DFT results

An O atom (bonded to 2 In and 1 Zn; 3.23 Å from the defect) at an O vacancy holding one H (charge -1; as H on metal; the missing O was bonded to 1 In, 1 Ga and 1 Zn; nearest metals In at 1.7 Å, Ga at 1.8 Å, Ga at 2.7 Å, Ga at 3.1 Å and In at 3.7 Å) in In-Ga-Zn oxide (amorphous, 3:2:1 metal atomic ratio) was studied in LAK on r2SCAN geometries (remark: such values missed their lab check; a learned potential made the glass; metals trap two of the electrons, and in HSE06 such forms are almost never as stable as charge +1; includes a lasting rearrangement of the glass), where its C_Q(¹⁷O) equals 4.73 MHz. Within DFT (r2SCAN), rhombohedral Ga₂O₃ (R3̄c) (corundum phase, under uniaxial tensile stress in the [101̄0] direction) is found to have an E_strain at tensile strain ε = 1% of 0.8 meV per atom, an E_strain at tensile strain ε = 2.5% of 5.2 meV per atom, an E_strain at tensile strain ε = 5% of 19.6 meV per atom, an E_strain at tensile strain ε = 7.5% of 40.5 meV per atom, an E_strain at tensile strain ε = 8.8% of 52.3 meV per atom and an E_strain at tensile strain ε = 10% of 64.5 meV per atom. the aqueous cleavage of the Si-Ge bond of Si(OH)2-Ge on an edge of a ten-atom cage cut from silicon and capped with H, as on a (100) face, with Si elsewhere (a cluster model of SiGe) by HF (3 further explicit waters, etchant at 1 mol/L, an alternative to the lowest path found, associative path) was studied in ωB97M-V/C-PCM//B3LYP-D4 (remark: this method missed its lab check; ωB97M-V's barriers for Ge and SiGe are far above those from measured etch rates), where its Gibbs free energy of activation ΔG‡ at 25 °C for the greatest climb from the reactants or any previously reached minimum equals 72.9 kJ/mol. The niobium-scandium pair (Nb_Zr–Sc_Zr) in monoclinic ZrO₂ (P2₁/c) (charge -1, spin 1/2, about C1 symmetry, nucleus: Zr with 7 O at 2.06 to 2.27 Å, 3.32 Å from the atom with the most spin) was studied in PBEsol on HSE06 geometries (remark: hardly checked against measurements for such a metal; the isotropic part is numerically unsure by about 3 MHz; the isotropic part lacks core polarization), where its a_iso(⁹¹Zr) equals -3.66 MHz. An ordered monolayer of the carboxylic acid C7H5F9O2 (R-COOH → RCOO* + ½ H2, R = 1H,1H,2H,2H-perfluorohexyl) on (111) face of bare aluminum was studied in optB88-vdW on rev-vdW-DF2 geometries (remark: this kind of calculation missed its lab check), where its grafting density σ with minimum energy per molecule (σ = 2.42, 2.9 or 3.63) equals 3.63 molecules/nm². Within DD-PBE0 on HSE06 geometries, Sc on Hf's site in HfO2 (Pca21) (charge +1, spin 1, about C1 symmetry, nucleus: Sc with 7 O at 2.08 to 2.28 Å, part of the defect, 2.15 Å from the atom with the most spin) (remark: transition-metal guests' couplings missed their lab check; a lower, rearranged state exists; the electron may be partly the host's own) is found to have a ⁴⁵Sc isotropic hfc constant of -11.3 MHz and an axial anisotropic part b of the scandium-45 hyperfine tensor (A∥ = a + 2b) of 0.38 MHz. water attack on cluster-modeled GeO₂ (Ge(OH)₃-OGe(OH)₃) with Ge-O bond rupture in aqueous solution (+2 explicit H2O, pure H2O, associative) was studied in ωB97M-V/SMD//B3LYP-D4 (remark: this method missed its lab check), where its gas-phase ΔE_el part of the activation Gibbs energy at 25 °C equals -38.6 kJ/mol, its implicit-solvent correction to the activation free energy at 25 °C equals 20.4 kJ/mol, its ΔZPVE term in ΔG‡ (25 °C) equals 20.0 kJ/mol, its thermal enthalpy term in the activation free energy at 25 °C equals -9.9 kJ/mol and its entropic component of the activation free energy (−TΔS, 25 °C) equals 67.7 kJ/mol. A W atom (in F4W; bonded to 4 F, and to 2 O of the surface) of the adsorbed product of the step O-H* + O-WF5* → (O)2WF4* + HF (earlier: WF6 binds at O-H and loses F as HF) on a-InGaZnO₄ with OH coverage of 6.9 nm⁻² (at a coverage of 0.86/nm²) was studied in HSE06 ΔSCF on r2SCAN+rVV10 geometries (remark: its lab check passed, but had no case like this; one small patch, and a learned potential made the glass; the surface is metastable, as it has a lower form; its calibration, in a metal, may not carry over; the product may have lower forms; less sure, as electrons probably drifted into a level that the hole pulls down; functionals disagree widely; less sure for a transition metal in a compound), where its W 4f7/2 BE (vs. E_vac of the adsorbate-free surface, one-point calibration to experiment) equals 42.28 eV. O on N's site with added H near the interface of Al2O3 on Al0.25Ga0.75N(0001) (3.6 Å into the Al0.25Ga0.75N from interface 1, the Ga face, (0001), of Al0.25Ga0.75N against Al2O3) was studied in TASK (remark: one site in one model; the same calculation in HSE06 missed its lab check), where its ε(+2/0) − E_VBM, Al₀.₂₅Ga₀.₇₅N equals 1.81 eV. Substitutional sulfur on the oxygen site (S_O) in B1 MgO (charge +3, spin 1/2, about C1 symmetry, nucleus: O with 6 Mg at 2.08 to 2.17 Å, 3.35 Å from the atom with the most spin) was studied in hybrid DFT (HSE06) (remark: this charge is never the stable one; the sign means little, as η is near 1), where its ¹⁷O nuclear quadrupole coupling e²Qq/h equals 0.85 MHz and its electric field gradient asymmetry parameter equals 0.91. Within DFT (r2SCAN), an O atom (bonded to 3 In and 1 Ga at 2.02 to 2.22 Å) in amorphous In-Ga-O with In:Ga = 3:1 (no defects, quench #7) (remark: such values missed their lab check; a learned potential made the glass) is found to have a C_Q(¹⁷O) of 3.26 MHz and a quadrupolar asymmetry parameter η_Q of 0.57. gaseous Hf(CF3)(NMe2)3 (name: tris(dimethylamido)(trifluoromethyl)hafnium) was studied in r2SCAN-D4//ωB97X-D3(BJ) (remark: not checked against measurements), where its vertical ionization potential equals 7.54 eV and its AIE (cation rearranges) equals 5.76 eV.